SOGGA predicts that ZrNb₂CN₂ (Imm2) has a density of states N(E) averaged over approximately E_F ± 0.2 eV of 0.326 states/eV per atom.
DFT-HSE06 predicts that Ag₇Cu (Fm-3m) has a density of states N(E) averaged over approximately E_F ± 0.2 eV of 0.254 states/eV per atom.
MS-B86bl gives Cu₂In (Cmcm) (pressure: 4 GPa) a density of states N(E) averaged over approximately E_F ± 0.2 eV of 0.271 states/eV per atom.
DFT-HSE06 predicts that HfSi4C3Ge2 (Cm) has a density of states N(E) averaged over approximately E_F ± 0.2 eV of 0.156 states/eV per atom.
DFT (LDA) gives BaIrPdO₆ (P312) (biaxially strained by -2.4% in the (0001) plane) a density of states N(E) averaged over approximately E_F ± 0.2 eV of 0.533 states/eV per atom, a spin polarization near the Fermi level of 10.51 % and a largest on-site spin moment of 1.117 Bohr magnetons.
AM05 predicts that NiSi₂P₃ (Imm2) (+3% uniaxial deformation along [100]) has a density of states N(E) averaged over approximately E_F ± 0.2 eV of 0.289 states/eV per atom.
DFT-HSE06 predicts that CaZrIr₂Al (I-4m2) has a density of states N(E) averaged over approximately E_F ± 0.2 eV of 0.371 states/eV per atom, a G_H of 32.48 GPa, a VRH-averaged elastic modulus E of 89.82 GPa, an elastic stiffness constant C11 of 147.6 GPa, an elastic stiffness constant C12 of 110.3 GPa and an elastic stiffness constant C13 of 108.6 GPa.
r2SCAN+SOC predicts that Ta₅V (Cmmm) (biaxially strained by +2.25% in the (010) plane, cell otherwise fixed) has a density of states N(E) averaged over approximately E_F ± 0.2 eV of 1.453 states/eV per atom.
DFT (LDA) predicts that LaNiCuGa (R3m) (-1.5% uniaxial deformation along [1-100]) has a density of states N(E) averaged over approximately E_F ± 0.2 eV of 0.697 states/eV per atom and an average v_F of 4.093 10⁵ m/s.
WC predicts that V3B2 (P4/mbm) has a density of states N(E) averaged over approximately E_F ± 0.2 eV of 0.365 states/eV per atom.
PBEsol+SOC gives Hf₄InGeN₂ (P-6m2) (at the lattice parameters of Hf₄InSnN₂) a density of states N(E) averaged over approximately E_F ± 0.2 eV of 0.374 states/eV per atom.
HSE12 predicts that HfV₂SiC₄ (P3m1) has a density of states N(E) averaged over approximately E_F ± 0.2 eV of 0.207 states/eV per atom.
optB88-vdW gives BaCuInSn₂ (Imm2) (at the lattice parameters of BaPtInSn₂) a density of states N(E) averaged over approximately E_F ± 0.2 eV of 0.322 states/eV per atom.
r2SCAN+SOC predicts that Zn4OTe3 (P-43m) (+3% biaxial strain in the (001) plane) (remark: doubtful) has a density of states N(E) averaged over approximately E_F ± 0.2 eV of 0.148 states/eV per atom.
HSE12s predicts that CaPd₅Si (P4/mmm) has a density of states N(E) averaged over approximately E_F ± 0.2 eV of 0.204 states/eV per atom.
DFT (LDA) gives V₂AgPd₅ (I4/mmm) (remark: not the ground state) a density of states N(E) averaged over approximately E_F ± 0.2 eV of 1.213 states/eV per atom, a spin polarization near the Fermi level of 93.34 % and a largest on-site spin moment of 1.576 Bohr magnetons.
DFT-PBEsol gives PtSi₂ (Fm-3m) (at the lattice parameters of NiSi₂) a density of states N(E) averaged over approximately E_F ± 0.2 eV of 0.274 states/eV per atom, an average v_F of 5.754 10⁵ m/s, a directionally averaged bare plasma frequency of 4.834 eV and a ρ × λ (directional average) of 16.78 10⁻¹⁶ Ω m².
rSCAN predicts that La₂NiAg (P4/mmm) has a density of states N(E) averaged over approximately E_F ± 0.2 eV of 1.038 states/eV per atom and an average v_F of 3.826 10⁵ m/s.
DFT (LDA) predicts that MoCr₅ (C2/m) has a density of states N(E) averaged over approximately E_F ± 0.2 eV of 0.748 states/eV per atom.
DFT-r2SCAN gives V₃Al (Pm-3n) (+1.5% uniaxial deformation along [110]) a density of states N(E) averaged over approximately E_F ± 0.2 eV of 1.465 states/eV per atom, a largest on-site spin moment of 0.000 Bohr magnetons, an E_strained − E_unstrained of 5.957 meV atom⁻¹ and a uniaxial stress (tension positive) of 0.368 GPa.
r2SCAN+SOC gives Li₃Zn (P4/mmm) a density of states N(E) averaged over approximately E_F ± 0.2 eV of 0.403 states/eV per atom.
DFT-r2SCAN gives Cu5Sb (C2/m) a density of states N(E) averaged over approximately E_F ± 0.2 eV of 0.243 states/eV per atom.
DFT-HSE06 gives Ti₄Al₃ (P6/mmm) (+3% shear, axes [1-100] and [0001]) a density of states N(E) averaged over approximately E_F ± 0.2 eV of 0.392 states/eV per atom, an E_strained − E_unstrained of 4.680 meV atom⁻¹ and a tangential stress of 3.088 GPa.
DFT (LDA) predicts that Fe6ZnGe (P4/mmm) (+1.6% biaxial strain in the (001) plane, other dimensions held) has a density of states N(E) averaged over approximately E_F ± 0.2 eV of 0.613 states/eV per atom, a spin polarization near the Fermi level of -13.59 % and a largest on-site spin moment of 2.400 Bohr magnetons.